| crystal | space group | functional | shortest K–Br bond length [Å] | shortest Tl–Br bond length [Å] |
|---|---|---|---|---|
| KTlBr2 | P4/mmm | r2SCAN+rVV10 | 3.28 | 3.28 |